First-principles data

compound & system & functional & remark & potential energy (relative to the slab at rest and the projectile far away) [eV] \\
\hline
GaN(0001) at an Cl coverage of 3/4 relative to the outermost Ga atoms & one impact of a neutral 35 eV Ar atom, incident normally, aim point 0.1 Å from the uppermost atom, Cl, path passing Cl 2.1 Å above the top at 0.13 Å and Ga at the top at 0.40 Å, slab at 0 K, at the instant the projectile feels the largest force & RPBE on r2SCAN geometries & not checked against measurements; one trajectory, not a mean & 18.63 \\
Br-passivated 2×1 Si(100) surface with each dimer atom capped by a single Br & one impact of a neutral 50 eV Ar atom, incident at 55° from the normal, on a line that passes 1.80 Å from Br 2.1 Å above the top and 1.84 Å from Br 2.1 Å above the top, slab at 0 K, at the moment of the greatest force on the projectile & r2SCAN & not checked against measurements; one trajectory, not a mean & 22.37 \\
hydroxylated monoclinic HfO2(-111), with 2.3 terminal OH and 2.3 bridging OH per nm², after adding 6.1 HF per nm² & one impact of a neutral 25 eV Ar atom, normally incident, aim offset 0.1 Å from the highest Hf atom, line passing H (0.9 Å above the top) at 1.56 Å and H (0.8 Å above the top) at 1.62 Å, slab 0 K, at peak projectile force & PBEsol on r2SCAN geometries & not checked against measurements; one trajectory, not a mean & 8.77 \\
adsorbate-free TiN(100) & one impact of a neutral 5 eV H atom, normal incidence, impact parameter 1.08 Å to a topmost N and 1.12 Å to Ti at 0.2 Å below the top, T = 0 K, at maximum force on the projectile & r2SCAN+rVV10 on r2SCAN geometries & not checked against measurements; one trajectory, not a mean; leaves out the loss to the electrons, which may be larger & 3.90 \\
rearranged form of amorphous Si3N4 with NH2 and NH & one impact of a neutral 25 eV H atom, incident along the normal, on a line that passes 1.12 Å from N 4.2 Å below the top and 0.41 Å from Si 5.2 Å below the top, slab at 0 K, at the moment of the greatest force on the projectile & PBEsol on r2SCAN geometries & not checked against measurements; one trajectory, not a mean; a learned potential made the glass & 17.98 \\
Mo(110) with 0.5 ML O in threefold hollows, (2×1) & one impact of a neutral 25 eV Ar atom, incident along the normal, on a line that passes 0.97 Å from Mo 0.1 Å below the top and 1.70 Å from Mo at the top, slab at 0 K, at the moment of the greatest force on the projectile & PBEsol on r2SCAN geometries & not checked against measurements; one trajectory, not a mean & 14.09 \\
pristine copper (111) surface & one impact of a neutral 25 eV Kr atom, normal incidence, impact parameters 0.71 Å and 1.90 Å to two topmost Cu atoms, T = 0 K, at maximum force on the projectile & r2SCAN & not checked against measurements; one trajectory, not a mean & 11.10 \\
α-cristobalite SiO2(101) with 4.9 single silanols per nm², after adding 2.5 HF per nm² & one impact of a neutral 25 eV Ar atom, incident along the normal, on a line that passes 1.30 Å from O 1.1 Å below the top and 0.26 Å from Si 2.1 Å below the top, slab at 0 K, at the moment of the greatest force on the projectile & PBEsol on r2SCAN geometries & not checked against measurements; one trajectory, not a mean & 12.53 \\
pristine tungsten (100) surface & one impact of a neutral 25 eV He atom, normal incidence, impact parameters 1.86 Å and 1.91 Å to two topmost W atoms, T = 0 K, at maximum force on the projectile & r2SCAN & not checked against measurements; one trajectory, not a mean & 22.33 \\
α-Al2O3(0001) surface with 15.3 nm⁻² bridging OH groups & one impact of a neutral 25 eV Ar atom, normally incident, aim offset 0.1 Å from the highest Al atom, line passing H (0.8 Å above the top) at 1.63 Å and H (0.8 Å above the top) at 1.67 Å, slab 0 K, at peak projectile force & r2SCAN+rVV10 on r2SCAN geometries & not checked against measurements; one trajectory, not a mean & 14.10 \\
pristine ruthenium (0001) surface & one impact of a neutral 75 eV Ar atom, normal incidence, aimed at a point 0.1 Å from the middle of the widest gap between the top atoms, trajectory passing 1.46 Å and 1.58 Å from two topmost Ru atoms, slab at 0 K, at peak force on the projectile & r2SCAN+rVV10 on r2SCAN geometries & not checked against measurements; one trajectory, not a mean & 44.72 \\
Cl-passivated 2×1 Ge(100) surface with each dimer atom capped by a single Cl & one impact of a neutral 25 eV Ar atom, impinging normally, impact parameters 0.90 Å (Cl, 2.0 Å above the top) and 0.65 Å (Ge, at the top), slab 0 K, at the peak-force instant for the projectile & PBEsol on r2SCAN geometries & not checked against measurements; one trajectory, not a mean & 9.50 \\
single WSe2 sheet & one impact of a neutral 50 eV Ar atom, normal incidence, impact parameter 1.12 Å to a topmost Se and 1.16 Å to W at 1.7 Å below the top, T = 0 K, at maximum force on the projectile & PBEsol on r2SCAN geometries & not checked against measurements; one trajectory, not a mean & 18.98 \\